First-principles data

Task: estimate the HSE06-D3//r²SCAN+rVV10 result for BCl3 adsorbed on Ge(100)-(2×1), with one OH and one H on each dimer, and every OH on the same side of the row (coverage 0.78 per nm², reacted: split into BOHCl2 (with OH from the surface, unbound) and Cl (on Ge), 1 B-Cl bond opened) (remark: not checked against measurements; other products may be lower).
Answer: reactive adsorption energy from the gas (negative if exothermic) -1.95 eV

Task: estimate the PBEsol on rescaled r²SCAN geometries result for a free-standing (110) slab, 3.04 nm thick, of nickel monoaluminide (NiAl) in Pm-3m, #221 (15 atomic layers thick, top surface covered by an ordered nitrogen overlayer at 8.6 atoms nm⁻², T = 300 K, current ∥ [001]) (remark: not checked against measurements).
Answer: ballistic conductance per width (Fermi level shifted by -0.2 eV) 33.0 G₀/nm, ballistic conductance per width (Fermi level shifted by -0.1 eV) 33.4 G₀/nm, ballistic conductance per width (Fermi level shifted by +0.1 eV) 30.4 G₀/nm and ballistic conductance per width (Fermi level shifted by +0.2 eV) 28.8 G₀/nm

Task: estimate the optB88-vdW//rev-vdW-DF2 result for the H-transfer step from adsorbed CH2CH to the W(110) surface, CH2CH* → CH2C* + H* (remark: the same calculation in rev-vdW-DF2 missed its lab check).
Answer: activation barrier from the adsorbed reactant 0.66 eV

Task: estimate the optB88-vdW//rev-vdW-DF2 result for the reaction Cu(acac)2(g) + 7/2 [AlH(CH3)2]2(g) → CuAl(s) + Al(acac)(CH3)2(g) + AlH2(acac)(g) + 4 Al(CH3)3(g) + 5/2 H2(g) (acac: acetylacetonate) (remark: this method missed its lab check, putting depositions too far uphill).
Answer: electronic reaction energy -2.26 eV, reaction free energy with each gas at 1 bar (200 °C) -5.24 eV, reaction free energy with each gas at 1 bar (300 °C) -5.81 eV and reaction free energy with each gas at 1 bar (400 °C) -6.37 eV